Simulation summary

r2SCAN run on beta-Si3N4 in P63/m, Tc on Si's site, charge -1, atom: Si with 4 N at 1.66 to 1.76 Å, 3.0 Å from the defect finished: Bader charge of Si (ground state) = 3.09 e, change in the Bader charge of Si (from the perfect crystal) = 0.01 e